Calculated properties

(001) facet of monoclinic-phase HfO$_2$, fluorinated to 7.6 bridging F per nm², F atom (in ClF2; bonded to Cl; F-Cl 1.71 Å) of reacted ClF3 (split into ClF2 (on O) and F (on Hf)), adsorbate coverage of 0.95 per nm² / r2SCAN on r2SCAN+rVV10 geometries (remark: one of several forms of this termination; the surface is metastable, as it has a lower form; other products may be lower) / ground-state Bader charge of F: -0.45 e / final-state partial charge on F from Bader analysis, including the charge of the core hole: 0.10 e / screening electrons gained by the adsorbate with the core hole (Bader count, which overstates charge transfer): 0.39
gaseous IrMe2, name: dimethyliridium / binary-encounter-Bethe (BEB) theory on G0W0 levels//ωB97X-D3(BJ) (remark: not checked against measurements) / peak value of the total electron ionisation cross-section Q$_{ion}$: 15.0 Å² / peak position of the electron-impact ionization cross section: 68 eV
amorphous indium zinc oxide with an atomic In:Zn ratio of 5:1, O atom (bonded to 3 In and 1 Zn; 3.72 Å from the defect) at interstitial H (charge -1; as a hydroxyl; nearest metals Zn at 2.4 Å, Zn at 2.4 Å, Zn at 2.5 Å, In at 2.5 Å and In at 3.1 Å) / r2SCAN (remark: such values missed their lab check; a learned potential made the glass; metals trap two of the electrons, and in HSE06 such forms are almost never as stable as charge +1; includes a lasting rearrangement of the glass) / NQCC C_Q for ¹⁷O: 2.01 MHz / quadrupolar asymmetry: 0.32
the reaction HCHO* → CH2* + O* on Ru(0001) precovered with 5.9 Cl per nm², 1.02 nm² cell / optB88-vdW//rev-vdW-DF2 (remark: the same calculation in rev-vdW-DF2 missed its lab check on clean surfaces' barriers) / E$_{TS}$ − E$_{IS}$, with the adsorbed reactant as initial state: 0.99 eV / E$_{TS}$ − E(separately adsorbed products): 1.80 eV / ΔE$_{TS}$ relative to the clean surface (gas-phase reference for both): 0.63 eV
amorphous In-Ga-Zn oxide (In:Ga:Zn = 1:2:1), In atom (with a share of the trapped electrons; neighbours O at 2.08, 2.19, 2.31 and 2.38 Å; nearest metal Ga at 2.71 Å; 3.11 Å from the defect) at an O vacancy holding one H (charge -1; as H on metal; the missing O was bonded to 1 In and 2 Ga; nearest metals Ga at 1.9 Å, In at 2.0 Å, Ga at 2.5 Å, Zn at 2.7 Å and In at 3.1 Å) / r2SCAN (remark: a learned potential made the glass; metals trap two of the electrons, and in HSE06 such forms are almost never as stable as charge +1; includes a lasting rearrangement of the glass) / increase in s-electron count within the atomic sphere relative to the same atom without the defect: 0.14
the reaction Cu(dmap)2* → Cu(CH3N(CH3)CH2C(CH3)O)(dmap)* + H* on Al-terminated θ-CuAl2(001) precovered with 5.5 C2H5 per nm², 1.83 nm² cell, dmap: 1-dimethylamino-2-propoxide / optB88-vdW//rev-vdW-DF2 (remark: the same calculation in rev-vdW-DF2 missed its lab check on clean surfaces' barriers; the surface itself rearranges; the layer rearranges into a higher form than its reference, and a lower one may exist; an adsorbed state may be short-lived; it may split as it lands) / E$_{TS}$ − E$_{IS}$, with the adsorbed reactant as initial state: 2.17 eV
surface step N(CH$_3$)$_2$* → CH$_3$NCH$_2$* + H* on the Si-terminated (011) facet of MnP-structured RhSi (axis convention b < a < c) at 12.6 Si/nm² precoverage, A = 1.58 nm² / harmonic transition-state theory on RPBE//rev-vdW-DF2 (remark: the surface itself rearranges; the search may have missed a lower arrangement of the layer; the barrier may be too low, as DFT didn't follow the whole path) / log10 of the forward rate constant in s⁻¹ at 200 °C: 6.3 / log10 of the forward rate constant in s⁻¹ at 300 °C: 7.6 / log10 of the forward rate constant in s⁻¹ at 400 °C: 8.5 / log10 of the reverse reaction rate per site in s⁻¹ at unit coverages and 300 °C: 7.5
wurtzite AlN (space group P63mc), interstitial Au, charge +1, no free-carrier scattering, 1e20 defects/cm³ / PBEsol (partly with r2SCAN force constants) + T-matrix and Boltzmann transport (remark: the same calculation in r2SCAN missed its lab check on dopants that give free carriers; the defect's scattering is probably a little low; rough, as an atom is too loosely held to be harmonic) / mean phonon-defect scattering rate τ⁻¹ at a frequency of 2 THz: 33 ns⁻¹ / mean phonon-defect scattering rate τ⁻¹ at a frequency of 3 THz: 150 ns⁻¹ / mean phonon-defect scattering rate τ⁻¹ at a frequency of 4 THz: 140 ns⁻¹ / mean phonon-defect scattering rate τ⁻¹ at a frequency of 6 THz: 150 ns⁻¹ / mean phonon-defect scattering rate τ⁻¹ at a frequency of 8 THz: 170 ns⁻¹ / mean phonon-defect scattering rate τ⁻¹ at a frequency of 12 THz: 200 ns⁻¹
amorphous In-Ga-Zn-O (In:Ga:Zn = 1:4:1), O atom (bonded to 2 Ga and 1 Zn; 3.32 Å from the defect) at interstitial H (charge -1; as a hydroxyl; nearest metals Ga at 2.5 Å, In at 2.7 Å, In at 2.8 Å, In at 3.2 Å and Ga at 3.2 Å) / r2SCAN (remark: not checked against measurements; a learned potential made the glass; metals trap two of the electrons, and in HSE06 such forms are almost never as stable as charge +1; without the cell's charged background, about 0.2 eV higher per unit of positive charge; with the core hole its sign may differ) / ΔE$_B$(O 1s, initial state) with respect to the pristine-film O average: -0.39 eV / initial-state oxygen 1s core-electron binding energy minus that of the same atom without the defect: 0.14 eV
CoCl/CoAl(110) adsorption system (Al/Co-terminated, 6.6 CH$_3$/nm² preadsorbed), A = 0.91 nm² / RPBE//rev-vdW-DF2 (remark: the same calculation in rev-vdW-DF2 missed its lab check on clean surfaces; the program warned about an electronic state) / adsorption energy penalty vs. the clean surface (positive = weaker binding): 1.40 eV
α-cristobalite SiO2(101) with 4.9 single silanols per nm², gain peak (mostly the antisymmetric C-H stretch of CH3 bonded to Ga) in the infrared difference spectrum (after less before, reacting groups only, field normal to the surface, 20 cm-1 line width) of the step Hf-O-H* + GaMe3 → Hf-O-GaMe2* + CH4 (earlier: HfCl4 binds at O-H and loses Cl as HCl, then H2O replaces the grafted group's Cl with OH, releasing HCl (three times)), 1.6 nm² cell / r2SCAN+rVV10 (remark: such values missed their lab check in r2SCAN+rVV10; the product may have lower forms) / vibrational frequency in the harmonic approximation: 3111 cm⁻¹
bare m-ZrO$_2$(-111) surface, C atom (bonded to 2 H and 2 C; one of 2 alike) of intact adsorbed BuSH, adsorbate coverage of 0.75 per nm² / HSE06 ΔSCF on r2SCAN+rVV10 geometries (remark: not checked against measurements; at best metastable, as a reacted form is lower) / core-level C 1s binding-energy shift (relative to C bonded to 2 H and 2 C in gaseous BuSH, the lower in binding energy of 2 such): -0.78 eV
Si at the Σ11 symmetric tilt grain boundary of bcc W with boundary plane (332) and tilt axis [1-10], area per solute atom of 0.94 nm² / PBEsol (remark: only its sign in r2SCAN was checked against measurements) / Rice-Wang strengthening energy per solute atom (positive = strengthening, negative = embrittling), solute in its most stable site on either fracture surface: -1.11 eV
the gas-phase silylation Ir(hfac)(CO)2 + Si2H6 → Ir(SiH3)(CO)2 + SiH3OC(CF3)(CHC(CF3)(O)), hfac: hexafluoroacetylacetonate / r2SCAN-D4//ωB97X-D3(BJ) (remark: not checked against measurements) / singlet TS enthalpy at 298 K with respect to the isolated reactants (step 2 of 2): 60.2 kJ/mol
Pd$_2$Si (palladium silicide) (space group No. 189), Mn impurity, chemical-potential range limited by precipitation of the pure elements or by vacancies forming spontaneously, without other compounds as competing phases / RPBE on r2SCAN geometries (remark: the same calculation in r2SCAN missed its lab check) / equilibrium activation energy Q for diffusion via Pd vacancies in the Pd-rich limit, measured from its lowest-energy site: 3.91 eV / Q (V_Pd mechanism, equilibrium, Si-rich, from the most stable site): 1.42 eV
α-gallium nitride, $\mathrm{Be_{Ga}}$–$\mathrm{Fe_{Ga}}$, charge 0, spin 3, about C1 symmetry, nucleus: Fe with 4 N at 1.96 to 1.98 Å, part of the defect and with the most spin / r2SCAN on HSE06 geometries (remark: transition-metal guests' couplings missed their lab check; a state with opposed spins is lower; not HSE06's ground state; the orbital term is left out, and may be large) / isotropic component of the ⁵⁷Fe A tensor: -9.05 MHz / anisotropic ⁵⁷Fe hyperfine coupling constant b (A∥ = a + 2b): -0.04 MHz
transition state for the gas-phase silylation reaction HfF$_4$ + SiHCl$_3$ → Hf(SiCl$_3$)F$_3$ + HF, on the singlet surface / ωB97X-D3(BJ) / imaginary frequency magnitude: 264 cm⁻¹ / Hf···Cl separation in the additional bonding contact between the reactants: 2.73 angstrom / Mayer bond order (MBO) of the additional Hf–Cl bond linking the reactants: 0.34 / sum of Hirshfeld atomic charges Σq over the fragment from reactant 1: -0.11 e
Sr/Hf co-doped zinc-blende GaN (12.5% Sr and 12.5% Hf, as fractions of cation sites), σ = 0, single SQS configuration, Ga$_{36}$Sr$_6$Hf$_6$N$_{48}$ / r2SCAN (remark: not checked against measurements) / a-axis lattice parameter: 4.682 angstrom
aqueous-phase scission of the germanium–silicon bond in GeH$_2$(SiH$_3$)-SiH$_3$ (a molecular model for SiGe) by the OH⁻ ion, microsolvated by 6 additional H2O, c(etchant) = 1 mol/L, direct path without an adduct / PBE0-D3(BJ)/SMD//B3LYP-D4 (remark: this method missed its lab check; no saddle was found, so a constrained structure stands in for it) / ΔG‡ of the first step (concerted Ge–O formation and Ge–Si cleavage) measured from the separated reactants at 25 °C: 121.4 kJ/mol
bare C-type (bixbyite) In$_2$O$_3$(111), etch step CCl4(g) → CCl3 (near the surface, with no covalent bond to it) + Cl (on 2 In), where the CCl3 is held as a cation (CCl4 breaking its C-Cl bond), in-plane cell area of 1.78 nm² / transition-state theory on rev-vdW-DF2//r2SCAN+rVV10 (remark: not checked against measurements) / log10 of the reaction rate per free site in s⁻¹ from the gas phase at 1 Torr and 250 °C: 3.0 / log10 of the reaction rate per free site in s⁻¹ from the gas phase at 1 Torr and 600 °C: 2.8 / log10 k (k in s⁻¹, reaction from the adsorbed state, 25 °C): 3.5 / log10 k (k in s⁻¹, reaction from the adsorbed state, 250 °C): 7.6 / log10 k (k in s⁻¹, reaction from the adsorbed state, 600 °C): 9.7
nitrogen vacancy (V_N) in the vicinity of the Al$_2$O$_3$/GaN(0001) interface, depth 0.9 Å in the GaN, N-polar (000-1) face against Al$_2$O$_3$, interface 2 / r2SCAN (remark: one site in one model; a metastable level in HSE06; includes a wider rearrangement of the stack; the defect moves or rebonds away from this site; an unsure charge correction; the same calculation in HSE06 missed its lab check) / E$_t$ − E$_v$ (+3/+2), GaN: 1.71 eV
B diffusion along the coincidence interface between Cu (111) and the (0001) face of β-Si$_3$N$_4$, lattices matched 9:1 by surface cells, in-plane rotation 0°, Si$_3$N$_4$ lattice strained to fit by -0.3% and -0.3% / RPBE (remark: the same calculation in r2SCAN missed its lab check; an idealized interface; a path might leave an antisite behind) / E$_m$(B_i) along [-101]: 0.99 eV / E$_m$(B_i) along [1-21]: 0.99 eV
β-phase Si$_3$N$_4$(0001) with surface densities of 6.0 nm⁻² for fluorine and 6.0 nm⁻² for NH, ligand transfer F* + AlCl(CH3)2 → Cl* + AlF(CH3)2, which hands Cl to a top Si atom (originally bonded to 3 N and 1 F), cell area 1.50 nm² / ωB97M-V//r2SCAN+rVV10 with a CCSD(T) cluster correction (remark: r2SCAN+rVV10 missed its lab check on barriers; a higher saddle may lie on the way) / barrier height measured from the adsorbed state: 1.67 eV / E$_{TS}$ − E$_{separated}$ reactants: 0.76 eV / overall activation barrier including product desorption (maximum energy increase from any state to a subsequent one): 1.67 eV
5-layer WSe$_2$ in AbA CaC BcB CbC BaB stacking, site order: bottom to top, uppercase = anion / rev-vdW-DF2 (remark: not checked against measurements; sensitive to the choice of valence shells) / binding energy per interface between layers: 22.63 meV Å⁻²
amorphous indium gallium oxide with an atomic In:Ga ratio of 1:1, O atom (bonded to 2 In and 1 Ga at 1.81 to 2.18 Å), pristine, quenched model 7 / r2SCAN with semicore states (remark: such values missed their lab check; a learned potential made the glass) / NQCC C_Q for ¹⁷O: 6.63 MHz
ordered AlSb$_{0.5}$As$_{0.5}$ (space group No. 115), $\mathrm{N_{i}}$ defect, atomically ordered alloy, each species in equilibrium with its pure elemental phase / HSE06 (remark: a lower state may be missing; not checked against measurements) / defect formation enthalpy with the Fermi energy at midgap: 1.40 eV / lowest-formation-energy charge state at midgap: 0.00 e / ΔE$_f$(q = +1) with the Fermi energy at the VBM: 1.05 eV / ΔE$_f$(q = 0) with the Fermi energy at the VBM: 1.40 eV / ΔE$_f$(q = -2) with the Fermi energy at the VBM: 3.35 eV / ΔE$_f$(q = -3) with the Fermi energy at the VBM: 4.33 eV
clean (110) surface of GaAs strained in-plane by −3.0%, neutral C atom on As's site, surface supercell of 1.27 nm² / r2SCAN+rVV10 (remark: this method missed its lab check) / segregation energy from the sixth atomic layer to the top atomic layer, negative if favourable: 0.51 eV / segregation energy from the sixth atomic layer to the second atomic layer, negative if favourable: -0.08 eV / segregation energy from the sixth atomic layer to the third atomic layer, negative if favourable: 0.17 eV / E(layer 4) − E(layer 6): -0.03 eV
CH$_3$N(CH$_2$)NH adsorbate on Pt(111) / optB88-vdW//rev-vdW-DF2 (remark: the same calculation in rev-vdW-DF2 missed its lab check) / formation energy referenced to gas-phase CH$_4$, NH$_3$ and H$_2$: 2.62 eV
cation–anion codoped Pca2₁ HfO$_2$ (Sc on 6.25% of cation sites, H on 3.12% of anion sites), 0 GPa, Hf$_{30}$Sc$_2$O$_{62}$H$_2$ quasirandom supercell, single configuration, single domain, 1-axis on the long axis, 3-axis on the polarization vector as defined from cubic fluorite / PBEsol (remark: not checked against measurements) / d33 piezoelectric coefficient: -1.7 pm/V / d31 piezoelectric coefficient: -2.5 pm/V / d32 piezoelectric coefficient: -2.0 pm/V / d15 piezoelectric coefficient: -2.5 pm/V / d24 piezoelectric coefficient: 6.9 pm/V / d33,f (clamped film, along c): -3.15 pm/V
one Ar atom on a free-standing trigonal-prismatic (1H) MoS$_2$ monolayer with one missing S in each face at the closest possible spacing / transition-state theory on r2SCAN+rVV10 (remark: not checked against measurements; bonds of the sheet break open; new bonds form within the sheet; rough, by a factor of ten or more; no tunnelling) / log10 k (through-sheet barrier-crossing rate k in s⁻¹ per opening, from gas at 1 bar, 25 °C): -100.0 / per-pore permeation prefactor as log₁₀(A/s⁻¹), from the free gas at 25 °C and 1 bar: 5.5 / log10 k (through-sheet barrier-crossing rate k in s⁻¹ per opening, from gas at 1 bar, 400 °C): -41.0 / per-pore permeation prefactor as log₁₀(A/s⁻¹), from the free gas at 400 °C and 1 bar: 5.7
interstitial Pd in amorphous Ti$_{38}$B$_{25}$N$_{37}$, largest interstitial voids as initial sites, relaxed, arithmetic mean over sites / r2SCAN (remark: a learned potential made the glass) / electrons lost by Pd at the lowest-barrier hop's transition state (Bader analysis): -0.40 e / QTAIM atomic volume of Pd at the saddle point of the hop with the smallest migration barrier: 18.3 Å3 / on-site magnetic moment of palladium at the saddle point of the lowest-activation-energy hop: 0 μB / nearest-neighbour distance of Pd at the saddle point of the lowest-barrier hop: 2.13 angstrom
the first intermediate in the aqueous cleavage of the Si-O bond of Si(OSiH3)(OH)2-OSiH3 (a cluster model of SiO2) by HF2⁻, 4 further explicit waters, etchant at 1 mol/L, associative path; at this point: adduct / B3LYP-D4/C-PCM / Si–O distance to the leaving group: 1.733 angstrom / interatomic distance between Si and F in the new bond: 1.795 angstrom / angle between the newly bound group and the leaving group at the reaction center: 178 degrees